CuOSeY (space group P4/nmm, No. 129); r2SCAN; density: 6.27 g/cm³; energy above competing phases: 13 meV/atom; cohesive energy: 5.53 eV/atom
GaLi₄O₄Rb (space group C222₁, No. 20); r2SCAN; density: 3.50 g/cm³; energy above competing phases: 51 meV/atom; cohesive energy: 4.09 eV/atom